DFT results

Within r2SCAN shifted to the HSE06 gap, AgZnIrF6 (P-31c) is found to have a long-wavelength refractive index of 1.64, an ε∞ of 2.69, an index of refraction n for 589 nm light of 1.66, a Δn(λ → ∞) of 0.032, a 589 nm birefringence of 0.033 and a constringence of 39.

RbKCrO3 (P-1) was studied in HSE06, where its calculated E_gap equals 3.38 eV.

Ni(O2)2(SO4)2 (P-1) was studied in r2SCAN+rVV10, where its Ni 3d PDOS at EF (states/eV/Ni atom) equals 1.19, its S 3p PDOS at EF (states/eV/S atom) equals 0.014 and its O 2p PDOS at EF (states/eV/O atom) equals 0.49.

Zr2Pt9In (P4/mmm) was studied in r2SCAN, where its spectral reflectance R(λ) at 450 nm equals 60 %, its spectral reflectance R(λ) at 550 nm equals 60 %, its spectral reflectance R(λ) at 633 nm equals 61 % and its spectral reflectance R(λ) at 650 nm equals 61 %.

ScHfRhGa (P4mm) was studied in r2SCAN, where its mean atomic volume equals 17.8 Å³ per atom.

IrPdB (Fdd2) was studied in r2SCAN, where its absorption cross section per particle volume (C_abs/V) for a small sphere immersed in water, 400 to 700 nm equals 16 μm²/μm³ and its absorption cross section per particle volume (C_abs/V) for a small sphere immersed in water, 700 to 1350 nm equals 5.4 μm²/μm³.

Within r2SCAN, Hf6ZrTi (Amm2) is found to have a number of 5d electrons per hafnium atom in filled states of 3.1, a barycentre of the filled part of the Hf 5d band referenced to the Fermi energy of -1.76 eV, a number of 4d electrons per zirconium atom in filled states of 3.1, a barycentre of the filled part of the Zr 4d band referenced to the Fermi energy of -1.72 eV, a number of 3d electrons per titanium atom in filled states of 2.8 and a barycentre of the filled part of the Ti 3d band referenced to the Fermi energy of -1.33 eV.

CsPbPdCl6 (C2) was studied in r2SCAN+rVV10, where its electron effective mass at 20° from [10−1] equals 12 m0, its me*[010] equals 13 m0 and its electron effective mass at 17° from [101] equals 18 m0.